Computed values

| compound | system | theory | remark | result |
|---|---|---|---|---|
| a-SiO2 (4.1 OH/nm²) | (cyclopentadienyl)tris(dimethylamido)hafnium adsorbed on a full inhibitor layer of 1,2,4-triazole (bound by triazole + OH* → C2H2N3* + H2O; 3.4 per nm²), in-plane cell area 1.45 nm² | transition-state theory on r²SCAN+rVV10 | not checked against measurements; one patch of a glass that a learned potential made; the slab has a lower form; with estimated vibrations | Arrhenius activation energy of molecular desorption (250 °C) 0.80 eV; log10 of the prefactor of molecular desorption in s⁻¹ (250 °C) 19.1; log10 of the rate constant of molecular desorption in s⁻¹ (150 °C) 9.6; log10 of the rate constant of molecular desorption in s⁻¹ (250 °C) 11.4; log10 of the rate constant of molecular desorption in s⁻¹ (350 °C) 12.7 |
| amorphous Si3N4 with 4.3 NH2 and 4.3 NH per nm² | tricarbonyl(1,3-cyclohexadiene)ruthenium adsorbed on a full inhibitor layer of butanal (bound by butanal → C4H8O*; 0.9 per nm²), 1.16 nm² cell | transition-state theory on optB88-vdW//r²SCAN+rVV10 | not checked against measurements; one patch of a glass that a learned potential made; the slab has a lower form; with estimated vibrations | Arrhenius activation energy of molecular desorption (250 °C) 0.88 eV; log10 of the rate constant of molecular desorption in s⁻¹ (150 °C) 7.6; log10 of the rate constant of molecular desorption in s⁻¹ (250 °C) 9.6; log10 of the rate constant of molecular desorption in s⁻¹ (350 °C) 10.9 |